RPBE run on tetragonal ScCu2Si2(103) slab [No. 139] finished: non-dissociative N2 adsorption energy with the RPBE functional = -0.13 eV
r2SCAN meta-GGA run on ZnInGaO4 [R3m] finished: bulk modulus = 181 GPa
HSE06, as a correction to r²SCAN run on monoclinic CaLaCrMoO6(010) slab [No. 7] finished: depth of the HSE06 conduction band minimum below the vacuum level = 3.20 eV, ionisation potential at the HSE06 level = 4.69 eV
HSE06 hybrid DFT run on orthorhombic Li2Mn(CO3)2 [No. 43] finished: computed direct band gap = 5.44 eV, density = 2.45 g/cm³, energy relative to the most stable decomposition products = 41 meV per atom
r²SCAN+rVV10 run on monoclinic TiV2O4(31-1) slab [No. 12] finished: VBM depth below vacuum = 2.96 eV
DD-RSH-CAM with spin-orbit coupling run on wurtzite CdS finished: computed band gap = 2.76 eV; vs measured: band gap 2.4 eV (295 K)
r²SCAN+rVV10 run on trigonal TaSeS [No. 156] finished: magnetic moment = 0.00 μB/atom
r2SCAN meta-GGA run on orthorhombic CaAgSb [No. 62] finished: formation enthalpy = -0.80 eV atom⁻¹
r2SCAN meta-GGA run on orthorhombic Ba5Nb5O17 [No. 71] finished: volume per atom = 14.5 Å³/atom
r2SCAN meta-GGA run on La3Zn3Si2 [Cmcm] finished: shear modulus = 39 GPa, Young's modulus E = 97 GPa
r2SCAN meta-GGA run on monoclinic Ba2LaBiO6 [No. 12] finished: density = 7.00 g/cm³, energy relative to the most stable decomposition products = -65 meV per atom, cohesive energy of the solid = 5.33 eV atom⁻¹
DFT (PBEsol) run on hexagonal SrIn3(30-31) slab [No. 194] finished: surface energy γ = 0.65 J/m2
r²SCAN+rVV10 run on AgAlSnTe4 [I-4] finished: volume per atom = 33.0 Å³/atom
r2SCAN meta-GGA run on cubic Cu(111) slab [No. 225] finished: electron work function = 4.87 eV; vs measured: work function 4.89 eV (fcc, single crystal, (111) face)
r2SCAN meta-GGA run on hexagonal Zr4Al3(20-21) slab [No. 191] finished: electron work function = 3.54 eV
r2SCAN meta-GGA run on tetragonal Ag8Cu8Hg8Ge7VS32 [No. 82] finished: bulk modulus = 69 GPa